Simulation summary

When a neutral Cl monovacancy (3-fold site) in barium chloride (BaCl₂) [Pnma] (24-atom cell) is calculated with r2SCAN, the cell spin magnetic moment is 1 Bohr magnetons and the largest on-site spin moment is 0.020 Bohr magnetons.
We ran LDA on Co on the Ni site (14-fold site) in magnesium nickel boride (Mg₃Ni₂₀B₆) [Fm3̄m] (1 in 20) and found that its cell spin magnetic moment is 1.236 Bohr magnetons and its largest on-site spin moment is 0.827 Bohr magnetons.
We ran PBEsol on Mn on the Cd site (next to 3 S and 1 Te) in ordered CdS₀.₅Te₀.₅ [P3m1] (under +3% of biaxial strain in the (0001) plane (on the ordered crystal's own axes), 1 in 18) and found that its cell spin magnetic moment is 5 Bohr magnetons and its largest on-site spin moment is 4.153 Bohr magnetons.
We ran r2SCAN on a neutral O vacancy (1-fold site) in α-VSO5 [P4/n] (28-atom cell) and found that its cell spin magnetic moment is 6 Bohr magnetons.
When Bi on the Se site (site 2 of 2) in ordered W₀.₂₅Mo₀.₇₅SeTe [P6̄m2] (8.33% Bi) is calculated with rev-vdW-DF2 (remark: doubtful), the cell spin magnetic moment is 0.254 Bohr magnetons and the largest on-site spin moment is 0.036 Bohr magnetons.
We ran PBEsol+D3 on neutral F at an interstitial site in lithium zinc chloride (Li₆ZnCl₈) [Fm3̄m] (30-atom cell) and found that its cell spin magnetic moment is 1 Bohr magnetons and its largest on-site spin moment is 0.243 Bohr magnetons.
We ran r2SCAN on a neutral Cr-on-Mg antisite in magnesium chromium oxide (MgCr₂O₄) [I4₁/amd] (28-atom cell) and found that its cell spin magnetic moment is 4 Bohr magnetons and its largest on-site spin moment is 3.473 Bohr magnetons.
When Al on the Si site (site 4 of 5) in ordered Ge₀.₅Si₂.₅N₄ [Pm] (20% Al) is calculated with PBE+D2 (remark: doubtful), the cell spin magnetic moment is 0.324 Bohr magnetons and the largest on-site spin moment is 0.136 Bohr magnetons.
When a neutral Ga monovacancy in a sheet of gallium selenide (GaSe) (under +2% of biaxial strain in its plane, 36-atom cell) is calculated with PW91 (remark: doubtful), the cell spin magnetic moment is 0.329 Bohr magnetons and the largest on-site spin moment is 0.009 Bohr magnetons.
When a neutral In monovacancy in chalcopyrite LiInTe₂ (32-atom cell) is calculated with LDA (remark: doubtful: the moment doesn't fit the electron count, so bands are partly filled on this k-mesh), the cell spin magnetic moment is 0.747 Bohr magnetons and the largest on-site spin moment is 0.072 Bohr magnetons.
When a neutral As monovacancy in ordered AlAs₀.₅P₀.₅ [P4̄m2] (32-atom cell) is calculated with vdW-DF-cx, the cell spin magnetic moment is 0.926 Bohr magnetons and the largest on-site spin moment is 0.129 Bohr magnetons.
We ran SCAN on Mn substituting for Cr in CrFeO3 [R32] (1 in 8) and found that its cell spin magnetic moment is 0.994 Bohr magnetons and its largest on-site spin moment is 3.985 Bohr magnetons.
When a neutral Zr monovacancy (4-fold site) in Zr₃GeO₈ [I4̄2m] (24-atom cell) is calculated with PBE, the cell spin magnetic moment is 4 Bohr magnetons and the largest on-site spin moment is 0.832 Bohr magnetons.
When Li on the Mg site in magnesium cobalt oxide (Mg₂CoO₄) [Fd3̄m] (1 in 8) is calculated with WC (remark: doubtful), the cell spin magnetic moment is 0.001 Bohr magnetons and the largest on-site spin moment is 2.967 Bohr magnetons.
When C on the N site in willemite-II Si₃N₄ [I4̄3d] (1 in 16) is calculated with PBEsol+D3(BJ) (remark: doubtful), the cell spin magnetic moment is 1 Bohr magnetons.
We ran r2SCAN on neutral interstitial As in cubic BAs [F4̄3m] (32-atom cell) and found that its cell spin magnetic moment is 1 Bohr magnetons and its largest on-site spin moment is 0.303 Bohr magnetons.
When a substitutional As impurity in S [P3₁21] (under +1.5% of biaxial strain in the (0001) plane, 1 in 24) is calculated with r2SCAN, the cell spin magnetic moment is 1 Bohr magnetons and the largest on-site spin moment is 0.315 Bohr magnetons.
We ran PBEsol on N on the O site (next to 2 Ti) in barium zirconium titanium oxide (Ba₃ZrTi₂O₉) [Cmm2] (1 in 18) and found that its cell spin magnetic moment is 1 Bohr magnetons and its largest on-site spin moment is 0.482 Bohr magnetons.
We ran PBEsol on a neutral Sn monovacancy (site 1 of 2) in copper indium tin phosphide (CuInSn₂P₄) [I4̄] (32-atom cell) and found that its cell spin magnetic moment is 0.010 Bohr magnetons and its largest on-site spin moment is 0.000 Bohr magnetons.
When neutral interstitial Zr in ordered Hf₀.₂₅Zr₀.₂₅Ti₀.₅O₂ [Pmm2] (24-atom cell) is calculated with AM05 (remark: doubtful), the cell spin magnetic moment is 0.124 Bohr magnetons and the largest on-site spin moment is 0.052 Bohr magnetons.
When P substituting for S (site 1 of 3) in Mo2S3Se [P3m1] (16.7% P) is calculated with vdW-DF-C09 (remark: doubtful), the cell spin magnetic moment is 0.160 Bohr magnetons and the largest on-site spin moment is 0.102 Bohr magnetons.
We ran r2SCAN on F on the O site (1-fold site) in lead titanium tin oxide (PbTi₂SnO₆) [P4mm] (8.33% F) and found that its cell spin magnetic moment is 1 Bohr magnetons and its largest on-site spin moment is 0.489 Bohr magnetons.
We ran PBE on C on the N site in indium nitride (InN) (25% C) (remark: doubtful) and found that its cell spin magnetic moment is 0.110 Bohr magnetons and its largest on-site spin moment is 0.069 Bohr magnetons.
We ran PBEsol on Hg on the Al site (site 4 of 6) in gallium aluminum nitride (GaAl₆N₇) [R3m] (16.7% Hg) (remark: doubtful) and found that its cell spin magnetic moment is 1 Bohr magnetons and its largest on-site spin moment is 0.651 Bohr magnetons.
We ran HSE06 on Nb substituting for Mo (next to 6 Se) in Mo2SSe3 [P3m1] (12.5% Nb) (remark: doubtful) and found that its cell spin magnetic moment is 0.500 Bohr magnetons and its largest on-site spin moment is 0.127 Bohr magnetons.
We ran PBE on Sb substituting for Si in Si2N2O [Cmc21] (1 in 12) and found that its cell spin magnetic moment is 1 Bohr magnetons and its largest on-site spin moment is 0.212 Bohr magnetons.
We ran PBEsol on As on the Se site in ordered SnS₁.₅Se₀.₅ [Ima2] (1 in 4) (remark: doubtful) and found that its cell spin magnetic moment is 0.332 Bohr magnetons and its largest on-site spin moment is 0.083 Bohr magnetons.
When Bi on the Si site (site 1 of 2) in ordered Ge₀.₂₅Si₀.₇₅O₂ [Immm] (1 in 9) is calculated with r2SCAN (remark: doubtful), the cell spin magnetic moment is 0.333 Bohr magnetons and the largest on-site spin moment is 0.078 Bohr magnetons.
When a neutral Zn monovacancy (site 3 of 5) in cadmium zinc sulfide (CdZn₅S₆) [P3m1] (48-atom cell) is calculated with PBEsol (remark: doubtful), the cell spin magnetic moment is 0.387 Bohr magnetons and the largest on-site spin moment is 0.049 Bohr magnetons.
When a neutral Ti monovacancy in titanium oxide (TiO₂) [C222₁] (36-atom cell) is calculated with PBEsol, the cell spin magnetic moment is 2 Bohr magnetons and the largest on-site spin moment is 0.499 Bohr magnetons.
When Cl on the O site (site 1 of 2) in cesium tantalum oxide (Cs₃TaO₈) [I4̄2m] (1 in 16) is calculated with LDA, the cell spin magnetic moment is 1 Bohr magnetons and the largest on-site spin moment is 0.303 Bohr magnetons.
When Co on the Ga site (site 1 of 2) in ordered In₀.₅GaAl₀.₅O₃ [Cm] (1 in 6) is calculated with PBE, the cell spin magnetic moment is 4 Bohr magnetons and the largest on-site spin moment is 2.937 Bohr magnetons.